Simulation summary

Formula, Space group, Case, measured, Method, Remark, Result
Mo3Si5C8, P3m1, +2% biaxial (10-10) strain at constant perpendicular cell length, -, DFT (LDA), -, density of electronic states g(E) within roughly 0.4 eV on either side of the Fermi level 0.402 states/eV per atom; ΔE vs. the undeformed cell 13.83 meV per atom; direction-averaged in-plane stress σip (positive for tension) 10.28 GPa
Al2Ru4NbTi, P4/mmm, +2% equibiaxial strain in (001), -, PET-OMAD-S (machine-learned potential), -, V/N 14.4 Å³ per atom
ordered W0.25Mo0.75S2, Imm2, -1% strain applied along the [001] axis, -, r²SCAN+D3(BJ), -, V/N 17.8 Å³ per atom
Li7TaO6, R3, -1.5% uniaxial strain along [1-100], -, DFT-PBEsol, -, V/N 9.1 Å³ per atom
MoO3-II, P21/m, -0.8% strain applied along the [010] axis, "unstrained MoO3 (α, orthorhombic, Pnma): highest zone-centre phonon 995 cm⁻¹ (powder, Raman-active modes only, Raman scattering)", rVV10, without LO-TO splitting, ω_max(Γ) 995 cm-1
ordered Ge0.625Si0.375, Cm, +1.5% strain applied along the [100] axis, -, DFT-PBEsol, -, ΔE vs. the undeformed cell 2.245 meV per atom; longitudinal stress in uniaxial tension (+) or compression (−) 2.215 GPa
HfSSe, P3m1, +4.5% shear strain between [0001] and [1-100], -, rev-vdW-DF2, -, ΔE vs. the undeformed cell 1.545 meV per atom; τ 0.440 GPa
BiMnO2S, P4mm, -, -, r²SCAN+rVV10, -, magnetic moment 0.80 μB per atom
NiAsVO5, C2/c, -, -, PBE+U, -, length of lattice vector a 7.836 Å; lattice constant b 7.968 Å; length of lattice vector c 7.347 Å; cell angle beta (conventional cell) 121.5 degrees
Nb2Hg2O7 pyrochlore, -, +1% equibiaxial strain in (001), -, DFT-PBEsol, without LO-TO splitting, ω_max(Γ) 861 cm-1
AlRu2Ti, P4/mmm, -, -, DFT-PBE, without LO-TO splitting, ω_max(Γ) 353 cm-1
In3GaSe4, I-42m, +1.5% uniaxial strain along [001], -, DFT-PBEsol, -, V/N 25.7 Å³ per atom